Calculated properties

MACE-MPA-0 (machine-learned potential) run on tantalum niobium tin sulfide Ta3NbSn2S12 (P1) finished: bulk modulus = 19 GPa
GGA-PBEsol run on ScLiAlSn (Pmmm), on the lattice of ScAgAlSn finished: bulk modulus = 62 GPa
SevenNet-l3i5 (machine-learned potential) run on MnSrTeO6 (P312) finished: bulk modulus = 88 GPa
SevenNet-l3i5 (machine-learned potential) run on NbCo6Al5 intermetallic (Cmmm) finished: bulk modulus = 175 GPa